* D023 ZrAl3 (I4/mmm), at 10 GPa: r2SCAN+rVV10 density of electronic states g(E) within roughly 0.2 eV on either side of the Fermi level 0.242 states/eV per atom
* K2BiNbO6 (Pmm2): r²SCAN density of electronic states g(E) within roughly 0.2 eV on either side of the Fermi level 0.192 states/eV per atom
* ZrWC (P3m1): LDA density of electronic states g(E) within roughly 0.2 eV on either side of the Fermi level 0.588 states/eV per atom, mean Fermi velocity ⟨v_F⟩ 2.051 10⁵ m/s
* KCuCrN2 (potassium copper chromium nitride) (P-4m2): GGA-PBEsol density of electronic states g(E) within roughly 0.2 eV on either side of the Fermi level 0.358 states/eV per atom, electron spin polarization in an energy window around E_F 56.01 %, largest local magnetic moment (spin contribution) 1.944 μB
* Ni-Al compound NiAl (P213): r²SCAN density of electronic states g(E) within roughly 0.2 eV on either side of the Fermi level 0.273 states/eV per atom
* rock-salt TiN, (001)-plane biaxial strain: -1%: LDA density of electronic states g(E) within roughly 0.2 eV on either side of the Fermi level 0.387 states/eV per atom, mean Fermi velocity ⟨v_F⟩ 7.500 10⁵ m/s, strain energy 5.037 meV per atom, avg. in-plane stress (+ = tension) -8.521 GPa
* TiSSe, two-dimensional structure: optB88-vdW density of electronic states g(E) within roughly 0.2 eV on either side of the Fermi level 0.218 states/eV per atom
* Cu-Ni-In compound CuNi3In2 (P-6m2): r²SCAN density of electronic states g(E) within roughly 0.2 eV on either side of the Fermi level 0.467 states/eV per atom
* LiPt7 (Fm-3m): AM05 density of electronic states g(E) within roughly 0.2 eV on either side of the Fermi level 1.053 states/eV per atom
* W3Al5 (Pmmm): r²SCAN density of electronic states g(E) within roughly 0.2 eV on either side of the Fermi level 0.462 states/eV per atom
* MnGaGe (manganese gallium germanide) (P4/nmm): RPBE density of electronic states g(E) within roughly 0.2 eV on either side of the Fermi level 0.528 states/eV per atom, electron spin polarization in an energy window around E_F 10.46 %, largest local magnetic moment (spin contribution) 2.228 μB [measured: ordered moment = 1.66 μB (Cu2Sb type, for Mn, M(I) site)]
* HfTiSi2 (hafnium titanium silicide) (Pmmm): r²SCAN density of electronic states g(E) within roughly 0.2 eV on either side of the Fermi level 0.455 states/eV per atom, mean Fermi velocity ⟨v_F⟩ 4.866 10⁵ m/s